compound	system	functional	d(H–Al) at the defect [Å]
alpha-alumina	substitutional yttrium impurity at the aluminum site paired with hydrogen at an interstitial site, charge -1, C3 symmetry	RPBE at r2SCAN's lattice	1.600